crystal	case	functional	Bader charge of the Sb atom (in the fifth atomic layer) [e]
clean AlN(000-1)-(2×2) surface with Al adatoms	neutral Sb atom on N's site, 1.00 nm² supercell	r2SCAN+rVV10	-2.16